Relaxed structures from a DFT study of interstitial Ga at the 90° Shockley partial in Si (Fd-3m)

They can include metastable forms and reference structures, such as a clean host or a free molecule. Learned potentials proposed many of the starting structures, and made any amorphous part.

The defect in the dipole's cell (GaSi576, charge +1), relaxed in r2SCAN:
577
Lattice="18.8602 -18.9094 0.0129 21.0645 18.9094 -0.0214 0 0 15.3992" pbc="T T T"
Si 19.645 -16.149 0.019
Si 21.832 -15.348 0.02
Si 15.075 -12.995 0.015
Si 21.739 -12.992 0.014
Si 17.296 -12.201 0.017
Si 23.923 -12.165 0.012
Si 10.547 -9.87 0.017
Si 17.261 -9.837 0.013
Si 23.895 -9.824 0.008
Si 19.486 -9.054 0.012
Si 19.512 -6.694 0.012
Si 26.113 -6.712 0
Si 28.335 -5.981 0.022
Si 8.26 -5.885 0.01
Si 15.068 -5.898 0.005
Si 21.739 -5.905 0.009
Si 28.417 -3.636 0.04
Si 15.164 -3.532 0.004
Si 21.833 -3.548 0.009
Si 3.685 -2.757 0.021
Si 17.437 -2.757 0.004
Si 24.06 -2.754 0.002
Si 17.726 -0.407 0.011
Si 1.091 0.398 0.031
Si 20.25 2.749 0.004
Si 34.028 2.706 0.015
Si 7.341 2.79 0.002
Si 13.742 2.894 0.016
Si 29.32 3.414 0.043
Si 22.499 3.548 0.003
Si 15.951 3.605 0.006
Si 36.236 3.551 0.006
Si 29.356 5.819 0.02
Si 16.015 5.94 0.009
Si 22.613 5.906 0.003
Si 31.606 6.635 0
Si 18.225 6.71 0.003
Si 24.857 6.681 0.004
Si 24.892 9.048 0.002
Si 11.645 9.061 -0.009
Si 18.249 9.056 0.006
Si 13.85 9.824 0.026
Si 20.457 9.85 -0.001
Si 27.128 9.827 0.013
Si 20.426 12.205 -0.002
Si 27.104 12.203 0.001
Si 16.028 12.935 -0.007
Si 22.634 12.995 -0.004
Si 22.543 15.354 -0.006
Si 18.117 16.134 -0.008
Si 3.355 -0.398 0.082
Si 7.631 0.428 0.072
Si 13.833 12.158 0.058
Si 30.678 -2.923 0.185
Si 13.345 0.612 0.262
Si 31.339 -0.625 0.763
Si 11.132 0.617 1.255
Si 33.503 -0.593 1.747
Si 11.718 -3.425 1.806
Si 27.581 -0.413 1.841
Si 10.577 2.868 1.76
Si 16.332 -16.143 1.945
Si 18.532 -15.342 1.945
Si 18.426 -12.986 1.939
Si 25.025 -12.959 1.923
Si 13.901 -12.255 1.939
Si 20.633 -12.197 1.937
Si 13.893 -9.863 1.93
Si 20.598 -9.841 1.933
Si 27.188 -9.82 1.908
Si 16.133 -9.063 1.94
Si 29.409 -9.102 1.93
Si 9.431 -9.043 1.943
Si 22.806 -9.042 1.934
Si 29.408 -6.783 1.941
Si 16.163 -6.687 1.941
Si 22.83 -6.692 1.932
Si 9.435 -6.638 1.93
Si 18.409 -5.909 1.938
Si 25.047 -5.911 1.925
Si 11.686 -5.825 1.869
Si 25.136 -3.558 1.917
Si 4.837 -3.535 1.95
Si 18.508 -3.546 1.942
Si 20.757 -2.753 1.933
Si 27.361 -2.791 1.944
Si 14.054 -2.702 1.908
Si 21.001 -0.399 1.926
Si 23.254 0.405 1.89
Si 37.723 0.406 1.917
Si 23.601 2.748 1.922
Si 4.078 2.761 1.935
Si 16.962 2.756 1.937
Si 32.747 3.382 1.931
Si 19.187 3.548 1.933
Si 25.894 3.502 1.921
Si 6.229 3.608 1.905
Si 12.71 3.729 1.921
Si 32.726 5.799 1.921
Si 19.294 5.903 1.929
Si 25.981 5.876 1.922
Si 12.735 6.037 1.931
Si 14.949 6.738 1.935
Si 21.518 6.7 1.928
Si 8.343 6.766 1.863
Si 28.267 9.027 1.936
Si 14.956 9.065 1.947
Si 21.555 9.059 1.927
Si 17.155 9.845 1.931
Si 23.78 9.848 1.925
Si 17.125 12.186 1.932
Si 23.757 12.212 1.924
Si 19.315 12.988 1.925
Si 25.981 13.008 1.926
Si 19.221 15.338 1.919
Si 21.405 16.144 1.917
Si 21.092 18.503 1.927
Si 31.604 -6.022 2.028
Si 33.794 -2.908 1.955
Si 7.06 -2.706 1.957
Si 14.524 -0.374 2.009
Si 4.484 0.414 2.002
Si 16.74 0.402 1.961
Si 30.399 2.641 2.021
Si 28.247 6.626 1.958
Si 31.623 -3.699 2.15
Si 6.796 -0.34 2.107
Si 29.84 0.328 2.333
Si 11.23 -0.342 3.461
Si 34.336 0.365 3.748
Si 9.468 3.683 3.696
Si 26.089 -9.07 3.839
Si 12.776 -9.033 3.847
Si 26.091 -6.742 3.849
Si 12.791 -6.633 3.825
Si 21.847 -3.55 3.848
Si 24.077 -2.761 3.843
Si 10.659 -2.649 3.753
Si 24.284 -0.406 3.814
Si 36.621 -0.414 3.811
Si 1.11 0.406 3.849
Si 26.5 0.385 3.771
Si 34.003 2.72 3.839
Si 13.682 2.783 3.828
Si 22.51 3.548 3.848
Si 36.226 3.542 3.84
Si 22.623 5.91 3.848
Si 9.45 6.007 3.765
Si 24.87 6.689 3.844
Si 24.909 9.064 3.845
Si 27.148 12.252 3.846
Si 22.623 12.986 3.847
Si 22.524 15.342 3.843
Si 19.652 -16.145 3.871
Si 21.837 -15.341 3.871
Si 15.072 -13.004 3.86
Si 21.736 -12.991 3.863
Si 17.295 -12.209 3.862
Si 23.928 -12.194 3.857
Si 10.548 -9.872 3.862
Si 23.89 -9.851 3.855
Si 17.265 -9.845 3.859
Si 19.489 -9.059 3.858
Si 19.519 -6.7 3.856
Si 28.306 -6.039 3.852
Si 15.052 -5.871 3.864
Si 21.744 -5.905 3.855
Si 8.323 -5.805 3.864
Si 28.33 -3.73 3.862
Si 34.85 -3.625 3.905
Si 15.122 -3.494 3.87
Si 8.312 -3.389 3.854
Si 3.66 -2.767 3.865
Si 17.414 -2.744 3.868
Si 3.341 -0.406 3.871
Si 17.703 -0.393 3.927
Si 13.426 0.425 3.9
Si 19.967 0.401 3.882
Si 26.985 2.707 3.869
Si 20.261 2.751 3.856
Si 7.295 2.892 3.857
Si 15.898 3.554 3.857
Si 29.358 5.817 3.909
Si 15.991 5.906 3.86
Si 31.61 6.632 3.854
Si 18.206 6.688 3.853
Si 11.643 6.77 3.853
Si 18.238 9.038 3.853
Si 11.641 9.089 3.863
Si 13.86 9.809 3.881
Si 20.446 9.839 3.852
Si 27.15 9.859 3.853
Si 13.85 12.131 3.918
Si 20.417 12.194 3.851
Si 16.031 12.945 3.87
Si 18.133 16.144 3.852
Si 30.464 -2.874 4.045
Si 29.328 3.415 3.971
Si 7.704 0.603 4.124
Si 29.906 -0.626 4.544
Si 9.907 0.607 5.124
Si 27.686 -0.617 5.505
Si 10.444 2.851 5.628
Si 11.708 -3.436 5.739
Si 33.43 -0.436 5.731
Si 37.731 0.403 5.727
Si 8.357 6.749 5.714
Si 16.31 -16.151 5.792
Si 18.516 -15.352 5.795
Si 18.417 -12.994 5.791
Si 25.024 -12.944 5.796
Si 13.944 -12.204 5.784
Si 20.626 -12.206 5.789
Si 20.588 -9.851 5.786
Si 13.916 -9.829 5.771
Si 27.194 -9.828 5.76
Si 22.796 -9.059 5.78
Si 29.399 -9.064 5.794
Si 9.43 -9.049 5.788
Si 16.152 -9.047 5.782
Si 16.18 -6.68 5.778
Si 22.815 -6.714 5.781
Si 29.397 -6.741 5.802
Si 9.434 -6.647 5.785
Si 31.604 -6.007 5.846
Si 18.424 -5.905 5.781
Si 25.026 -5.944 5.775
Si 11.68 -5.833 5.763
Si 4.822 -3.552 5.781
Si 25.086 -3.609 5.776
Si 18.53 -3.547 5.778
Si 27.294 -2.897 5.767
Si 20.781 -2.751 5.776
Si 33.714 -2.799 5.791
Si 7.03 -2.709 5.771
Si 14.014 -2.696 5.819
Si 21.057 -0.401 5.785
Si 4.321 0.408 5.824
Si 16.573 0.409 5.848
Si 23.298 0.406 5.766
Si 16.947 2.75 5.785
Si 4.081 2.773 5.784
Si 23.595 2.755 5.776
Si 19.181 3.542 5.777
Si 25.869 3.531 5.775
Si 32.864 3.515 5.791
Si 6.237 3.63 5.801
Si 12.657 3.584 5.755
Si 12.703 5.928 5.764
Si 19.292 5.9 5.777
Si 25.971 5.897 5.775
Si 32.787 5.886 5.776
Si 14.915 6.694 5.786
Si 21.518 6.692 5.774
Si 28.228 6.663 5.803
Si 14.939 9.032 5.804
Si 28.259 9.049 5.783
Si 21.555 9.051 5.774
Si 17.147 9.812 5.78
Si 23.78 9.837 5.772
Si 17.128 12.152 5.781
Si 23.753 12.201 5.769
Si 19.312 12.985 5.776
Si 25.974 12.992 5.77
Si 19.231 15.342 5.778
Si 21.416 16.147 5.774
Si 21.126 18.511 5.754
Si 31.589 -3.686 5.908
Si 6.528 -0.375 5.884
Si 14.254 -0.334 5.948
Si 30.641 2.683 5.883
Si 31.245 0.378 6.165
Si 9.813 -0.374 7.308
Si 26.766 0.338 7.513
Si 10.408 -2.682 7.596
Si 24.443 -0.409 7.634
Si 34.527 0.373 7.617
Si 9.464 3.676 7.587
Si 9.441 5.999 7.641
Si 19.647 -16.148 7.721
Si 21.834 -15.346 7.72
Si 15.075 -12.993 7.715
Si 21.741 -12.989 7.714
Si 17.296 -12.2 7.717
Si 23.925 -12.16 7.712
Si 10.55 -9.862 7.716
Si 17.263 -9.835 7.713
Si 23.899 -9.819 7.708
Si 12.786 -9.051 7.698
Si 19.489 -9.051 7.711
Si 26.107 -9.037 7.685
Si 12.814 -6.666 7.675
Si 19.518 -6.691 7.711
Si 26.127 -6.698 7.7
Si 8.261 -5.885 7.71
Si 15.069 -5.896 7.705
Si 21.746 -5.901 7.707
Si 28.339 -5.93 7.722
Si 28.387 -3.585 7.729
Si 34.814 -3.635 7.693
Si 8.186 -3.511 7.699
Si 15.167 -3.53 7.703
Si 21.849 -3.542 7.707
Si 3.688 -2.757 7.723
Si 17.44 -2.756 7.703
Si 24.083 -2.751 7.697
Si 17.73 -0.407 7.709
Si 36.736 -0.411 7.669
Si 1.097 0.4 7.739
Si 19.967 0.4 7.687
Si 20.254 2.749 7.703
Si 27.024 2.698 7.658
Si 34.024 2.708 7.716
Si 7.34 2.79 7.701
Si 13.74 2.893 7.716
Si 29.331 3.441 7.734
Si 22.504 3.546 7.701
Si 15.948 3.605 7.707
Si 36.232 3.552 7.707
Si 29.362 5.835 7.715
Si 16.014 5.94 7.71
Si 22.615 5.905 7.701
Si 31.61 6.647 7.699
Si 11.645 6.742 7.683
Si 18.224 6.71 7.704
Si 24.858 6.683 7.7
Si 24.892 9.048 7.7
Si 11.642 9.065 7.691
Si 18.25 9.055 7.708
Si 13.849 9.824 7.727
Si 20.457 9.85 7.7
Si 27.129 9.826 7.712
Si 20.427 12.204 7.7
Si 27.105 12.202 7.7
Si 16.023 12.939 7.693
Si 22.635 12.995 7.697
Si 22.547 15.353 7.697
Si 18.111 16.134 7.694
Si 3.359 -0.398 7.786
Si 7.631 0.428 7.771
Si 13.829 12.157 7.762
Si 30.601 -2.854 7.86
Si 13.34 0.612 7.962
Si 31.151 -0.609 8.343
Si 11.13 0.617 8.955
Si 33.345 -0.606 9.371
Si 11.719 -3.425 9.505
Si 27.616 -0.424 9.548
Si 10.576 2.868 9.46
Si 16.329 -16.145 9.644
Si 18.53 -15.343 9.646
Si 18.425 -12.987 9.639
Si 25.025 -12.958 9.623
Si 13.9 -12.252 9.638
Si 20.633 -12.196 9.637
Si 13.894 -9.861 9.63
Si 20.598 -9.841 9.633
Si 27.186 -9.818 9.607
Si 16.133 -9.061 9.639
Si 29.403 -9.094 9.627
Si 9.432 -9.041 9.643
Si 22.806 -9.041 9.634
Si 29.399 -6.772 9.634
Si 16.165 -6.686 9.641
Si 22.833 -6.691 9.631
Si 9.436 -6.637 9.63
Si 18.412 -5.907 9.636
Si 25.048 -5.908 9.624
Si 11.687 -5.824 9.569
Si 25.138 -3.556 9.624
Si 18.515 -3.544 9.639
Si 33.751 -2.896 9.634
Si 20.767 -2.751 9.629
Si 14.055 -2.702 9.607
Si 21.028 -0.399 9.606
Si 23.296 0.395 9.55
Si 37.716 0.404 9.62
Si 23.613 2.743 9.614
Si 4.079 2.761 9.635
Si 16.962 2.755 9.635
Si 32.74 3.391 9.629
Si 19.187 3.548 9.629
Si 25.906 3.502 9.602
Si 6.229 3.609 9.605
Si 12.71 3.729 9.62
Si 32.724 5.805 9.62
Si 19.295 5.902 9.628
Si 25.985 5.876 9.614
Si 12.734 6.036 9.629
Si 14.949 6.738 9.635
Si 21.518 6.699 9.625
Si 8.343 6.768 9.562
Si 28.268 9.029 9.637
Si 14.955 9.065 9.646
Si 21.556 9.058 9.626
Si 17.154 9.846 9.63
Si 23.781 9.847 9.624
Si 17.122 12.188 9.629
Si 23.759 12.211 9.624
Si 19.313 12.988 9.624
Si 25.983 13.006 9.626
Si 19.22 15.338 9.617
Si 21.404 16.143 9.617
Si 21.088 18.502 9.63
Si 31.592 -6.012 9.724
Si 4.839 -3.536 9.65
Si 27.354 -2.78 9.652
Si 7.061 -2.707 9.657
Si 14.522 -0.374 9.706
Si 4.489 0.415 9.703
Si 16.737 0.402 9.655
Si 30.389 2.664 9.717
Si 28.25 6.629 9.656
Si 31.577 -3.687 9.793
Si 6.799 -0.34 9.808
Si 29.814 0.364 9.974
Si 11.231 -0.342 11.161
Si 34.258 0.339 11.385
Si 26.462 0.417 11.383
Si 9.468 3.683 11.395
Si 26.089 -9.068 11.539
Si 12.776 -9.032 11.547
Si 26.09 -6.739 11.55
Si 12.791 -6.633 11.524
Si 24.076 -2.759 11.546
Si 10.659 -2.65 11.453
Si 24.264 -0.403 11.511
Si 36.574 -0.418 11.49
Si 1.113 0.406 11.546
Si 33.989 2.704 11.53
Si 13.683 2.782 11.526
Si 22.512 3.546 11.537
Si 36.214 3.533 11.537
Si 22.624 5.908 11.544
Si 9.45 6.007 11.463
Si 24.871 6.688 11.537
Si 24.91 9.063 11.543
Si 20.417 12.194 11.548
Si 27.149 12.25 11.547
Si 22.624 12.985 11.546
Si 22.524 15.341 11.542
Si 18.119 16.145 11.54
Si 19.652 -16.145 11.569
Si 21.837 -15.341 11.57
Si 15.066 -13.011 11.558
Si 21.736 -12.991 11.562
Si 17.29 -12.213 11.562
Si 23.928 -12.193 11.557
Si 10.548 -9.871 11.563
Si 17.262 -9.849 11.559
Si 23.89 -9.85 11.555
Si 19.488 -9.061 11.558
Si 19.518 -6.701 11.556
Si 28.305 -6.034 11.555
Si 15.052 -5.871 11.563
Si 21.743 -5.905 11.554
Si 8.324 -5.805 11.564
Si 28.327 -3.723 11.564
Si 21.846 -3.55 11.551
Si 34.832 -3.616 11.576
Si 15.123 -3.494 11.568
Si 8.313 -3.39 11.555
Si 3.66 -2.767 11.565
Si 17.415 -2.744 11.564
Si 3.342 -0.406 11.57
Si 17.706 -0.394 11.616
Si 13.427 0.425 11.599
Si 19.972 0.399 11.56
Si 20.263 2.749 11.55
Si 26.981 2.723 11.564
Si 7.295 2.892 11.557
Si 15.899 3.554 11.556
Si 29.357 5.821 11.613
Si 15.992 5.906 11.559
Si 31.609 6.633 11.554
Si 18.206 6.688 11.552
Si 11.643 6.77 11.55
Si 18.238 9.038 11.551
Si 11.64 9.089 11.555
Si 13.857 9.813 11.578
Si 20.446 9.838 11.551
Si 27.151 9.858 11.554
Si 13.845 12.135 11.608
Si 16.024 12.951 11.564
Si 30.459 -2.853 11.724
Si 29.326 3.42 11.671
Si 7.707 0.603 11.824
Si 29.885 -0.589 12.181
Si 9.908 0.608 12.825
Si 27.561 -0.595 13.159
Si 10.446 2.852 13.328
Si 11.709 -3.436 13.438
Si 33.43 -0.452 13.419
Si 23.256 0.416 13.447
Si 37.715 0.398 13.401
Si 8.357 6.746 13.413
Si 21.116 18.51 13.442
Si 16.307 -16.154 13.486
Si 18.514 -15.355 13.492
Si 18.415 -12.997 13.489
Si 25.023 -12.945 13.495
Si 13.941 -12.209 13.484
Si 20.624 -12.208 13.488
Si 20.586 -9.853 13.486
Si 13.913 -9.833 13.47
Si 27.194 -9.831 13.458
Si 9.429 -9.05 13.49
Si 22.794 -9.062 13.479
Si 29.401 -9.074 13.49
Si 16.149 -9.05 13.481
Si 29.4 -6.753 13.494
Si 16.177 -6.683 13.477
Si 22.809 -6.716 13.482
Si 9.434 -6.648 13.486
Si 31.603 -6.01 13.542
Si 18.421 -5.907 13.479
Si 25.02 -5.948 13.476
Si 11.68 -5.833 13.463
Si 4.822 -3.553 13.48
Si 25.075 -3.613 13.486
Si 18.524 -3.549 13.477
Si 27.29 -2.906 13.479
Si 20.772 -2.753 13.475
Si 33.723 -2.81 13.485
Si 7.03 -2.71 13.471
Si 14.015 -2.696 13.517
Si 21.031 -0.401 13.476
Si 4.322 0.408 13.522
Si 16.579 0.408 13.543
Si 16.949 2.749 13.483
Si 4.081 2.772 13.483
Si 23.583 2.761 13.473
Si 19.183 3.54 13.474
Si 25.855 3.539 13.467
Si 32.863 3.504 13.489
Si 6.237 3.629 13.5
Si 12.658 3.584 13.454
Si 12.703 5.929 13.462
Si 19.293 5.899 13.476
Si 25.966 5.902 13.473
Si 32.783 5.878 13.475
Si 14.915 6.695 13.484
Si 21.52 6.69 13.471
Si 28.226 6.66 13.507
Si 14.938 9.035 13.5
Si 28.258 9.047 13.487
Si 21.555 9.05 13.473
Si 17.146 9.815 13.477
Si 23.78 9.835 13.471
Si 17.126 12.156 13.474
Si 23.753 12.199 13.468
Si 19.311 12.986 13.472
Si 25.974 12.992 13.47
Si 19.224 15.343 13.467
Si 21.411 16.146 13.468
Si 31.597 -3.687 13.574
Si 6.53 -0.375 13.583
Si 14.258 -0.334 13.645
Si 30.635 2.675 13.589
Si 31.244 0.364 13.875
Si 9.814 -0.374 15.008
Ga 29.09 -0.859 15.093
Si 26.58 0.379 15.218
Si 10.408 -2.682 15.296
Si 34.545 0.374 15.298
Si 9.465 3.676 15.287
Si 9.442 5.999 15.341
Si 12.783 -9.056 15.397
Si 26.103 -9.049 15.385
Si 12.812 -6.67 15.374
Si 34.823 -3.639 15.391
Si 8.186 -3.511 15.398
Si 24.318 -0.401 15.352
Si 36.751 -0.411 15.358
Si 19.961 0.4 15.391
Si 26.985 2.712 15.364
Si 11.647 6.739 15.382
